DFT results

r²SCAN run on KTaTe2 [P-6m2] finished: ε_∞ (r2SCAN) = 12.01
r²SCAN run on CdIn2SiP4 [I-42m] finished: ε_∞ (r2SCAN) = 9.62
r²SCAN run on ZrMgN2 [I4_1/amd, No. 141] finished: ε_∞ (r2SCAN) = 8.04
r²SCAN run on Cs2Sb2B2O7 [P-3m1, No. 164] finished: ε_∞ (r2SCAN) = 3.61
r²SCAN run on AgMoO6As [P2_1/c, No. 14] finished: ε_∞ (r2SCAN) = 4.34
r²SCAN run on HfC2N4 [Pbcn, No. 60] finished: ε_∞ (r2SCAN) = 4.11
r²SCAN run on Y2O2Te [I4/mmm] finished: ε_∞ (r2SCAN) = 6.29
r²SCAN run on NH4NO2 [Imm2, No. 44] finished: ε_∞ (r2SCAN) = 2.02
r²SCAN run on Pb5Ba3S8 [R3m, No. 160] finished: ε_∞ (r2SCAN) = 7.52
r²SCAN run on BaRaNH [R-3m, No. 166] finished: ε_∞ (r2SCAN) = 6.34
r²SCAN run on BaMg(CO3)2 [R-3] finished: ε_∞ (r2SCAN) = 2.69
r²SCAN run on SrHI [P4/nmm] finished: ε_∞ (r2SCAN) = 4.04
r²SCAN run on KCl3 [P-3c1] finished: ε_∞ (r2SCAN) = 3.26
r²SCAN run on RbF2 [I4/mmm] finished: ε_∞ (r2SCAN) = 2.79
r²SCAN run on RhGaO3 [R3c, No. 161] finished: ε_∞ (r2SCAN) = 7.60
r²SCAN run on Tl2MgCl4 [I4/mmm] finished: ε_∞ (r2SCAN) = 3.59
r²SCAN run on SrTeO3 [R3c, No. 161] finished: ε_∞ (r2SCAN) = 3.68
r²SCAN run on BiCuHgS3 [Pc] finished: ε_∞ (r2SCAN) = 12.22
r²SCAN run on SrC4O4 [I4/mcm] finished: ε_∞ (r2SCAN) = 3.12
r²SCAN run on Sr4H4I3Br [P4mm, No. 99] finished: ε_∞ (r2SCAN) = 3.97
r²SCAN run on Na2KBP2 [P4_2/mnm, No. 136] finished: ε_∞ (r2SCAN) = 4.44
r²SCAN run on HfBe2F8 [I-4, No. 82] finished: ε_∞ (r2SCAN) = 2.28
r²SCAN run on Ca(ClO2)2 [C2/m] finished: ε_∞ (r2SCAN) = 3.09
r²SCAN run on defect chalcopyrite Al2HgS4 finished: ε_∞ (r2SCAN) = 5.26